{"compound": "Ge3O4F4", "space_group": "Pm", "method": "r²SCAN+rVV10", "density [g/cm³]": 4.59, "cohesive energy of the solid [eV atom⁻¹]": 4.64}
{"compound": "Bi2Au3K3", "space_group": "Cmce", "method": "r²SCAN+rVV10", "density [g/cm³]": 6.98, "decomposition energy ΔEd (compound minus competing phases) [meV/atom]": 47, "cohesive energy of the solid [eV atom⁻¹]": 2.77}
{"compound": "MnCaO3", "space_group": "R-3", "method": "r²SCAN+U", "density [g/cm³]": 4.12, "decomposition energy ΔEd (compound minus competing phases) [meV/atom]": 52}
{"compound": "Re2TiLu2Si4", "space_group": "P21/c", "method": "GGA-PBE", "density [g/cm³]": 10.08, "cohesive energy of the solid [eV atom⁻¹]": 5.96, "density of states at the Fermi energy [per eV per atom]": 0.48}
{"compound": "RbLaSe2", "space_group": "R-3m", "method": "r²SCAN+rVV10", "density [g/cm³]": 4.72, "decomposition energy ΔEd (compound minus competing phases) [meV/atom]": -141, "cohesive energy of the solid [eV atom⁻¹]": 4.70}
{"compound": "Ni14Mn3Lu2", "space_group": "R-3m", "method": "r²SCAN", "density [g/cm³]": 9.28, "decomposition energy ΔEd (compound minus competing phases) [meV/atom]": 86, "cohesive energy of the solid [eV atom⁻¹]": 4.60, "density of states at the Fermi energy [per eV per atom]": 0.80}
{"compound": "Tl3NbTe4", "space_group": "I-42m", "method": "r²SCAN+rVV10", "density [g/cm³]": 6.48, "decomposition energy ΔEd (compound minus competing phases) [meV/atom]": 156, "cohesive energy of the solid [eV atom⁻¹]": 3.24, "density of states at the Fermi energy [per eV per atom]": 0.07}
{"compound": "CrMnO4", "space_group": "P21/c", "method": "PBE+U", "density [g/cm³]": 4.86, "density of states at the Fermi energy [per eV per atom]": 0.07}
{"compound": "A-site-ordered perovskite Fe4Cu3CaO12", "space_group": "Im-3", "method": "r²SCAN", "density [g/cm³]": 5.66, "decomposition energy ΔEd (compound minus competing phases) [meV/atom]": -11, "cohesive energy of the solid [eV atom⁻¹]": 4.78, "density of states at the Fermi energy [per eV per atom]": 0.14}
{"compound": "HgBr2", "space_group": "Cmc21", "method": "r²SCAN+D4", "density [g/cm³]": 6.08, "decomposition energy ΔEd (compound minus competing phases) [meV/atom]": -135, "measured": "density 6.1 g/cm³"}
{"compound": "double perovskite MnNiTb2O6", "method": "r²SCAN+U", "density [g/cm³]": 8.03, "decomposition energy ΔEd (compound minus competing phases) [meV/atom]": -49}
{"compound": "P5Br3O9", "space_group": "R3m", "method": "r²SCAN+D4", "density [g/cm³]": 2.66}
{"compound": "Zn2PdNi", "space_group": "Fm-3m", "method": "r²SCAN", "density [g/cm³]": 9.57, "decomposition energy ΔEd (compound minus competing phases) [meV/atom]": 55, "cohesive energy of the solid [eV atom⁻¹]": 3.29, "density of states at the Fermi energy [per eV per atom]": 0.53}
{"compound": "SnCs4SeCl4", "space_group": "P21/m", "method": "r²SCAN+rVV10", "density [g/cm³]": 3.74, "decomposition energy ΔEd (compound minus competing phases) [meV/atom]": 92, "cohesive energy of the solid [eV atom⁻¹]": 3.33}
{"compound": "LaTeBr", "space_group": "Pmmn", "method": "r²SCAN+rVV10", "density [g/cm³]": 4.90, "decomposition energy ΔEd (compound minus competing phases) [meV/atom]": 112, "cohesive energy of the solid [eV atom⁻¹]": 4.71}
{"compound": "SbSiTe3", "space_group": "R-3", "method": "r²SCAN+rVV10", "density [g/cm³]": 5.46, "decomposition energy ΔEd (compound minus competing phases) [meV/atom]": -37, "cohesive energy of the solid [eV atom⁻¹]": 3.16}
{"compound": "Fe3Se4", "space_group": "C2/m", "method": "r²SCAN", "density [g/cm³]": 5.58, "cohesive energy of the solid [eV atom⁻¹]": 3.77, "density of states at the Fermi energy [per eV per atom]": 0.46, "measured": "density 6.52 g/cm³ (monoclinic, pseudo NiAs type, powder, 293 K, X-ray density from cell, neutron diffraction)"}
{"compound": "IrMnSrO6", "space_group": "P312", "method": "r²SCAN", "density [g/cm³]": 5.99, "decomposition energy ΔEd (compound minus competing phases) [meV/atom]": -20, "cohesive energy of the solid [eV atom⁻¹]": 5.04}
{"compound": "FeLi2SiO4", "space_group": "P-42c", "method": "r²SCAN+U", "density [g/cm³]": 3.33, "decomposition energy ΔEd (compound minus competing phases) [meV/atom]": 103}
{"compound": "Al2Ba3P4", "space_group": "C2/c", "method": "r²SCAN", "density [g/cm³]": 3.89, "decomposition energy ΔEd (compound minus competing phases) [meV/atom]": 9, "cohesive energy of the solid [eV atom⁻¹]": 4.16, "measured": "Al2Ba3P4 (orthorhombic): density 4.042 g/cm³ (200 K, calculated from X-ray cell)"}
{"compound": "VCl3", "space_group": "R-3", "method": "r²SCAN+rVV10", "density [g/cm³]": 2.84, "decomposition energy ΔEd (compound minus competing phases) [meV/atom]": -56, "cohesive energy of the solid [eV atom⁻¹]": 3.91, "measured": "density 2.82 g/cm³ (293 K, pyknometry), cohesive energy 3.76 eV per atom (heats of formation)"}
{"compound": "As5N2S8Cl5", "space_group": "P1", "method": "r²SCAN+D4", "density [g/cm³]": 2.72}
{"compound": "CoSc3", "space_group": "Cmcm", "method": "GGA-PBEsol", "density [g/cm³]": 4.13, "density of states at the Fermi energy [per eV per atom]": 1.30}
{"compound": "Fe3Mg7O10", "space_group": "P4/mmm", "method": "r²SCAN+U", "density [g/cm³]": 4.30, "decomposition energy ΔEd (compound minus competing phases) [meV/atom]": 20}
{"compound": "BiUO4", "space_group": "R-3m", "method": "r²SCAN+U", "density [g/cm³]": 10.36, "decomposition energy ΔEd (compound minus competing phases) [meV/atom]": -14}
{"compound": "MnNa2P", "space_group": "P4/nmm", "method": "r²SCAN", "density [g/cm³]": 2.32, "decomposition energy ΔEd (compound minus competing phases) [meV/atom]": 24, "cohesive energy of the solid [eV atom⁻¹]": 2.70, "density of states at the Fermi energy [per eV per atom]": 0.19}
{"compound": "RbInGa2", "space_group": "Imm2", "method": "r²SCAN", "density [g/cm³]": 5.01, "decomposition energy ΔEd (compound minus competing phases) [meV/atom]": 15, "cohesive energy of the solid [eV atom⁻¹]": 2.42}
{"compound": "Mn2NaSbS", "space_group": "I41md", "method": "r²SCAN+rVV10", "density [g/cm³]": 4.15, "cohesive energy of the solid [eV atom⁻¹]": 3.48}
{"compound": "CaIrF7", "space_group": "C2/m", "method": "GGA-PBE", "density [g/cm³]": 4.33, "decomposition energy ΔEd (compound minus competing phases) [meV/atom]": 41, "cohesive energy of the solid [eV atom⁻¹]": 4.20}
{"compound": "ZnBaO2", "space_group": "Pnma", "method": "r²SCAN", "density [g/cm³]": 6.15, "cohesive energy of the solid [eV atom⁻¹]": 4.50}
{"compound": "BPH3F5", "space_group": "P1", "method": "r²SCAN+D4", "density [g/cm³]": 2.14}
{"compound": "Ru3LaC", "space_group": "Pm-3m", "method": "GGA-PBE", "density [g/cm³]": 10.00, "decomposition energy ΔEd (compound minus competing phases) [meV/atom]": 112, "cohesive energy of the solid [eV atom⁻¹]": 6.49, "density of states at the Fermi energy [per eV per atom]": 0.55}